compound	case	theory	remark	mean length of the bonds involved in the stretch [Å]
α-cristobalite SiO2(101) surface with 4.9 single silanol groups per nm²	band of the O-H stretch of OH bonded to Si (one mode per cell) at the reacting site after the step O-SiMe3* + SiCl4 → O-SiCl3* + SiMe3Cl (earlier: SiMe3(NMe2) binds at O-H and loses NMe2 as HNMe2), 1.6 nm² cell	PBEsol	the product may have lower forms	0.970